Computed values

DFT-r2SCAN run on thallium gallium oxide TlGaO2 (R32) finished: me* = 0.63 m_0